At the SevenNet-0 (machine-learned potential) level, Sr2CuAsO6 (Fm-3m, cubic) shows a longitudinal speed of sound in a polycrystal of 5.697 km/s, a transverse speed of sound in a polycrystal of 2.991 km/s and an elastic Debye temperature of 437.7 K.
According to MACE-MPA-0 (machine-learned potential), Hf3Zr4Sn (Pmm2) (+3% uniaxial strain along [001]) has an energy relative to the unstrained cell of 5.190 meV/atom and a uniaxial stress, positive in tension of 2.479 GPa.